[r²SCAN] fluorinated monoclinic HfO2(001), with 7.6 bridging F per nm², then modified (added HF: 0.9 per nm²), recoil ejection of H from the surface, kick along the outward normal to the H atom, which has 1 H-O bond to the surface and lies 0.04 Å below the highest atom, 1.06 nm² cell at 0 K: H–O distance (bond to the surface, before recoil) = 0.97 Å, Bader charge on the kicked H atom before the kick = 0.71 e, avg. Bader charge (bonded O neighbors, pre-kick) = -1.32 e